Calculated properties

Crystal; Symmetry; Case; Theory; Remark; Result
(CH3)3CNH adsorbed on N-terminated ε-TaN(10-11); -; -; rev-vdW-DF2; -; "shortest N–Ta bond length between adsorbate and surface 2.12 Å; largest C-C bond length inside the adsorbate 1.54 Å; adsorbate C–N bond length 1.50 Å"
GaN; P63mc; ordered alloy with In on 1 of 2 Ga sites, wurtzite structure, neutral GaInN2 cell of symmetry P3m1, In fills whole (0001) planes, in tension along [0001], other stresses relaxed; PBEsol; -; "Cauchy stress at 15% tensile strain 29.2 GPa; Cauchy stress at 17.5% tensile strain 28.2 GPa"
gaseous BF2Br; -; name: bromodifluoroborane; binary-encounter-Bethe (BEB) theory on Hartree-Fock orbitals with an ωB97M-V threshold; not checked against measurements; "rate coefficient for ionization by electron impact (Maxwell–Boltzmann distribution, k_BT_e = 2 eV) 8.5e-17 m³/s; rate coefficient for ionization by electron impact (Maxwell–Boltzmann distribution, k_BT_e = 3 eV) 8.7e-16 m³/s; rate coefficient for ionization by electron impact (Maxwell–Boltzmann distribution, k_BT_e = 5 eV) 6.6e-15 m³/s; rate coefficient for ionization by electron impact (Maxwell–Boltzmann distribution, k_BT_e = 10 eV) 3.9e-14 m³/s"
the reaction COH* → CO* + H* on Si-terminated CoSi2(111); -; -; harmonic transition-state theory on rev-vdW-DF2; this method missed its lab check on barriers; "200 °C forward rate constant, log10(k/s⁻¹) 8.9; 300 °C forward rate constant, log10(k/s⁻¹) 9.6; 400 °C forward rate constant, log10(k/s⁻¹) 10.1; log10 of the backward rate constant in site⁻¹ s⁻¹ at 300 °C and unit coverages -3.8"
gaseous TiCp2HMe; -; -; PBE0-D3(BJ); -; "electric dipole moment 1.81 D; HOMO energy, E_HOMO -6.81 eV; theoretical E_gap (HOMO-LUMO) 5.30 eV; E_ZPVE 557.7 kJ/mol; standard molar entropy at 298 K 441 J/(mol K); ω of the strongest IR band (harmonic) 1704 cm^-1"
ion-pair process e⁻ + AuCl(CO) → [AuCl]⁻ + [CO]⁺ + e⁻ (gas phase); -; -; PBE0-D3(BJ)//ωB97X-D3(BJ); not checked against measurements; thermodynamic threshold energy at 0 K 14.32 eV
N on O's site in amorphous In-Ga-Zn oxide (In:Ga:Zn = 10:1:1); -; at an O site originally bonded to Zn at 2.03 Å, In at 2.13 Å, In at 2.16 Å, In at 2.37 Å, Fermi level at the conduction band minimum, against ½N2 and ½O2; HSE06 (relaxed in HSE06); "a learned potential made the glass; not checked against measurements, and a related check on crystals missed; one site in one model"; "formation energy of the defect in the 0 charge state 4.55 eV; formation energy of the defect in the -1 charge state 3.85 eV"
OH-terminated amorphous SiO2 (4.1 OH nm⁻²); -; "C atom (in C2H5Ga; bonded to 3 H and C) of the adsorbed product of the step O-H* + O-GaEt2* → (O)2GaEt* + C2H6 (earlier: GaEt3 binds at O-H and loses Et as C2H6), 0.69 nm⁻² coverage"; PBEsol ΔSCF on r²SCAN+rVV10 geometries; "not checked against measurements; one small patch, and a learned potential made the glass; the surface is metastable, as it has a lower form; the product may have lower forms"; C 1s binding energy shift relative to C bonded to 3 H and C in gas-phase GaEt3 0.14 eV
anatase (TiO2); -; scandium dopant on a titanium site (ScTi), charge -1, atom: O with 2 Ti at 1.90 to 1.91 Å and 1 Sc at 2.12 Å, 2.1 Å from the defect; HSE06 ΔSCF on r²SCAN geometries; such values missed their lab check; ΔBE(O 1s) vs. defect-free bulk -0.30 eV
Si(111), with one H on each top Si atom; -; reaction Si-H* + SiMe3(NMe2) → Si-SiMe3* + HNMe2 (ligand exchange on a hydrogen-ended surface), 1.15 nm² cell; r²SCAN+rVV10; -; "zero-point correction to Ea from the adsorbed state 0.10 eV; change in the transition-state energy on including ZPE, versus separated reactants 0.10 eV; zero-point vibrational energy (ZPVE) correction to the adsorption energy of the reactant before it reacts 0.00 eV; zero-point energy correction to the reaction energy from the separated reactants to the separated products 0.11 eV"
Al(CH3)2ClI(ads) → Al(CH3)ClI(ads) + CH3(ads) on Al3Ti(110) with Al termination; -; -; optB88-vdW//rev-vdW-DF2; "the same calculation in rev-vdW-DF2 missed its lab check; further bonds break past the saddle"; ETS − EIS, with the adsorbed reactant as initial state 1.08 eV
tetragonal (P42/nmc) ZrO2 with Mn on 6.25% of the cation sites and compensating vacancies on 3.12% of the O sites; -; stress-free, one quasi-random Zr30Mn2O62 cell; r²SCAN+rVV10; -; "mass density 5.959 g/cc; effective polar-mode frequency 226 cm^-1"
Ru(CH2CHCH2)(CH2CHCH)* → Ru(CH2CHCH2)* + CH2CHCH* on Ru(0001); -; -; optB88-vdW//rev-vdW-DF2; this method puts whole depositions too far uphill; reaction energy E_rxn, non-interacting separate adsorbates 0.12 eV
gaseous Ru(allyl)(CO); -; name: (allyl)(carbonyl)ruthenium; ωB97M-V//ωB97X-D3(BJ); "not checked against measurements; spin-contaminated"; electron affinity (vertical) 0.70 eV
amorphous InGaZnO4 of low density (4.75 g/cm³); -; "In atom (bonded to 5 O; 3.77 Å from the defect) at interstitial H (charge -1; as H on metal; nearest metals Zn at 1.6 Å, Zn at 1.7 Å, Ga at 3.7 Å, In at 3.8 Å and Zn at 3.9 Å)"; r²SCAN; "such values missed their lab check, which had only other elements; a learned potential made the glass; usually not the lowest form at this charge; includes a lasting rearrangement of the glass; the sign means little, as η is near 1"; "¹¹⁵In C_Q -262 MHz; quadrupole asymmetry parameter η 0.93"
oxygen vacancy with 2 neighboring O replaced by 2 N near the interface between amorphous SiO2 and amorphous InGaZnO4 (model 2); -; 1.2 Å deep in a-InGaZnO4, measured from interface 1; r²SCAN; "one site in one model; the glass itself may hold the carrier; includes a wider rearrangement of the stack; the same calculation in HSE06 missed its lab check"; thermodynamic transition level ε(+1/0) relative to the valence band maximum of amorphous InGaZnO4 0.50 eV
one Ti atom on free-standing monolayer 1H-MoSe2 with O in place of one Se of the upper face; -; where it lands from above; r²SCAN+rVV10; this method missed its lab check; signed height from the midplane of the layer, positive above 2.28 Å
atomic C adsorbed on Mo(110) precovered with 7.1 CO per nm²; -; 1.12 nm² cell; RPBE//rev-vdW-DF2; "the same calculation in rev-vdW-DF2 missed its lab check on clean surfaces; the layer rearranges into a higher form than its reference, and a lower one may exist"; "E_form using CH4 gas and H2 gas as references 1.71 eV; E_ads − E_ads(clean surface), positive if weaker 0.43 eV"
Si-substituted rutile TiO2 (1 Si_Ti per 8-f.u. cell); -; (001) film at +2% biaxial strain, space group C2, the ideal rutile cell's axes a ≤ b, single domain at 0 K and fixed strain; r²SCAN+rVV10 with PBEsol's Born charges and ε∞; "this method missed its lab check; functionals disagree on how polar it is; the cell is polar, so this may be a frozen ferroelectric's response; undoped rutile TiO2 comes out much too soft"; "minimum principal static relative permittivity 69.3; intermediate principal static relative permittivity 94.5; largest principal static dielectric constant 104"
reactant complex of the gas-phase oxygen transfer Ir(MeCp) + N2O → IrO(MeCp) + N2; -; spin multiplicity 3; ωB97M-V//ωB97X-D3(BJ); "not checked against measurements; strong spin-orbit coupling is left out"; enthalpy at 298 K with respect to the infinitely separated reactants -108.4 kJ/mol
non-crystalline HfO2; -; one H2 molecule, guest stationary in the most stable position of one cell, its centre 2.41 Å from the nearest atom of the empty glass, nearest guest–host pair H–O at 2.20 Å; r²SCAN+rVV10; "a learned potential made the glass; for the intact gas, which may also react with the glass"; "q_Bader(molecule) -0.01 e; intramolecular bond distance 0.758 Å; displacement of the most displaced atom of the amorphous host 0.12 Å; strain energy stored in the glass 0.05 eV"
3C-SiC; F-43m; H on C's site; r²SCAN with HSE06 band edges; "an unsure finite-size correction; such peaks were too low in GaN"; PL peak position for radiative electron capture by the +3 charge state 0.69 eV
Gd-doped m-ZrO2 (P21/c), 6.25 cat% Gd, with 1.56% compensating O vacancies; -; in-plane lattice fixed to the polar phase's (001) plane at +3% biaxial strain, most stable orientation of this phase, one Zr30Gd2O63 special quasirandom structure; r²SCAN+rVV10; -; "cell volume per cation 36.15 Å^3; in-plane film stress, averaged over the two in-plane directions (tensile > 0) 3.6 GPa"
TaC; Fm-3m, #225; random substitution of carbon by fluorine, C-site fraction 6%, overall site fraction 2.9/100; r²SCAN on PBEsol geometries; -; "approximate Ta share of the projected DOS at the Fermi level 86 %; approximate C share of the projected DOS at the Fermi level 13 %; approximate F share of the projected DOS at the Fermi level 1 %"